Calculated properties

- Ga2AlP3 [P3m1], neutral Ga vacancy (site 2 of 2), 24-atom cell, from the pure elements: SevenNet-l3i5 (machine-learned potential) formation energy 3.31 eV
- monoclinic SnGeSi2O8 [C2/m, no. 12], neutral germanium-on-silicon antisite defect (Ge_Si), 36-atom cell, μ_i = μ_i(pure element): DFT (PBE) (remark: doubtful: it includes the strain energy of another functional's geometry) formation energy 2.83 eV
- rhombohedral ScInN2 [R-3m, no. 166], neutral nitrogen vacancy (V_N) (next to 3 In and 3 Sc), 32-atom cell, μ_i = μ_i(pure element): WC (remark: doubtful: it includes the strain energy of another functional's geometry) formation energy 2.86 eV
- triclinic In5Ga3Se5S3 [P1, no. 1], neutral gallium vacancy (V_Ga) (site 1 of 3), 32-atom cell, μ_i = μ_i(pure element): PBE+D3(BJ) formation energy 2.61 eV
- tetragonal Cd2SeS [P-4m2, no. 115], neutral sulfur vacancy (V_S), 32-atom cell, μ_i = μ_i(pure element): DFT (PBEsol) formation energy 2.75 eV
- orthorhombic Ga2AlPAs2 [Imm2, no. 44], neutral aluminum-on-gallium antisite defect (Al_Ga), 30-atom cell, μ_i = μ_i(pure element): PBEsol+D3 (remark: doubtful: it includes the strain energy of another functional's geometry) formation energy -0.26 eV
- LaYAl2O6 [R32], neutral Al-on-La antisite, 40-atom cell, from the pure elements: SevenNet-0 (machine-learned potential) formation energy 4.64 eV
- C16 Zr2Rh, neutral rhodium vacancy (V_Rh), 24-atom supercell, Rh-rich conditions: DFT-LDA (remark: doubtful: it includes the strain energy of another functional's geometry) formation energy 3.36 eV